Simulation summary

Task: estimate the DFT (PBE) result for the (100) surface of NbGa3 (I4/mmm) (7.5 Å film).
Answer: density of states within about 0.2 eV of the Fermi level 0.537 states/eV per atom

Task: estimate the DFT (PBE) result for the (10-10) surface of ZrVC2 (R-3m) (5.4 Å film).
Answer: density of states within about 0.2 eV of the Fermi level 0.520 states/eV per atom

Q: What does r2SCAN meta-GGA give for the (110) surface of HfTiN2 (P4/mmm) (8.8 Å film)?
A: The density of states within about 0.2 eV of the Fermi level is 0.452 states/eV per atom.

Task: estimate the r2SCAN meta-GGA result for B1 HfN.
Answer: density of states within about 0.2 eV of the Fermi level 0.303 states/eV per atom and mean Fermi velocity 10.97 10⁵ m/s